Calculated properties

crystal & symmetry & system & theory & result \\
\hline
InBP2 & P-4m2 & - & PET-MAD-S 1.6 (machine-learned potential) & volume per atom 17.8 Å³/atom \\
NaGaSSe & P3m1 & on the lattice of InGaSSe & vdW-DF-cx & density of states N(E) averaged over approximately EF ± 0.2 eV 0.618 states/eV per atom \\